DFT results

HSE06 (partly with r²SCAN force constants) + T-matrix run on alpha-Al2O3 (space group R-3c, rhombohedral), Ba replacing Al (Ba_Al), q = -1, with off-site relaxation of the barium atom (remark: not checked against measurements; the defect's scattering is probably a little low; a weak resonance can come from the cell's size) finished: ν_res for phonon scattering = 3.8 THz
DD-PBE0 run on N on O's site in amorphous In-Ga-Zn oxide (In:Ga:Zn = 2:1:3) (remark: a learned potential made the glass; not checked against measurements, and a related check on crystals missed; the sites that gave a value needn't be typical) finished: O vacancy filling energy standard deviation across sites (½N2 as the source, initial charge 0, final charge -1, Fermi energy at the CBM) = 0.47 eV, O vacancy filling energy standard deviation across sites (½N2 as the source, initial charge +2, final charge -1, Fermi energy at the CBM) = 0.70 eV
optB86b-vdW on r²SCAN geometries run on TiAl3 (space group I4/mmm, tetragonal), Zr replacing Al (Zr_Al), energetically preferred site among the inequivalent ones (remark: not checked against measurements) finished: dissolution energy of Zr with elemental bulk Zr and Al as reference states = 0.45 eV
RPBE run on coincidence interface of Si-terminated NiSi2(111) with Si-terminated 3C-SiC(111), 9:13 supercell match, relative rotation 13.9°, with the strain (2.9% and 2.9%) applied to SiC (remark: the same calculation in r2SCAN missed its lab check; an idealized interface; its electronic or magnetic state is unsure) finished: work of adhesion of the interface = 2.23 J m⁻², work of separation W_sep without interfacial atom transfer = 2.23 J m⁻²
r²SCAN+rVV10 run on HNEtMe adsorbed on Si(100)-(2×1), with one Cl on each dimer atom, coverage 0.85 × 10¹⁴ cm⁻², molecular state finished: shortest nonbonded N···Cl distance between adsorbate N and surface Cl = 3.23 angstrom
harmonic transition-state theory on r²SCAN+rVV10//rev-vdW-DF2 run on NH3(a) + F(a) → NH2(a) + HF(a) on Al3Ta(110) (Al-terminated) (remark: the same calculation in rev-vdW-DF2 missed its lab check on barriers; a lower minimum lies just before the saddle) finished: log10 of the forward rate coefficient in s⁻¹ per surface site at 200 °C, for unit coverages of the reactants = -3.2, log10 of the forward rate coefficient in s⁻¹ per surface site at 300 °C, for unit coverages of the reactants = -0.5, log10 of the forward rate coefficient in s⁻¹ per surface site at 400 °C, for unit coverages of the reactants = 1.4
HSE06 run on monoclinic ZrO2, Mn replacing Zr (Mn_Zr), lowest-energy configuration for each charge state (remark: not checked against measurements) finished: trap level Et − Ev (−/2−) = 2.80 eV, dε(-1/-2)/dP, referenced to the VBM = 25 meV/GPa, pressure dependence of the (-1/-2) level depth below EC, d(EC − ET)/dP = -29 meV/GPa
PBEsol + Boltzmann transport run on V2B3 (space group Cmcm, orthorhombic) (remark: the same calculation in r2SCAN missed its lab check) finished: electron mean free path λ along a at 295 K, from the ρλ product and the phonon-limited resistivity = 9.15 nm, λb at 295 K, electron mean free path from (ρλ)_b/ρph,b = 8.90 nm, c-axis electron mean free path at 295 K, ρλ/ρph = 8.73 nm, electron mean free path along [100], weighted by contribution to the current, at 295 K = 10.1 nm, electron mean free path along [010], weighted by contribution to the current, at 295 K = 9.78 nm, electron mean free path along [001], weighted by contribution to the current, at 295 K = 9.82 nm